Computed values

According to r²SCAN+rVV10, C24H30Dy2O18P6 (space group P-1) has a number of 5d electrons per dysprosium atom in filled states of 1.1, a band center ε_5d − E_VBM of occupied Dy states of -4.36 eV, a number of 1s electrons per hydrogen atom in filled states of 0.6, a band center ε_1s − E_VBM of occupied H states of -5.74 eV, a number of 2p electrons per carbon atom in filled states of 3.0 and a band center ε_2p − E_VBM of occupied C states of -4.47 eV.
At the r²SCAN+rVV10 level, KAuSe3 (space group C2/c) shows a number of 3p electrons per potassium atom in filled states of 6.0, a band center ε_3p − E_VBM of occupied K states of -13.60 eV, a number of 5d electrons per gold atom in filled states of 9.6, a band center ε_5d − E_VBM of occupied Au states of -3.36 eV, a number of 4p electrons per selenium atom in filled states of 4.4 and a band center ε_4p − E_VBM of occupied Se states of -2.70 eV.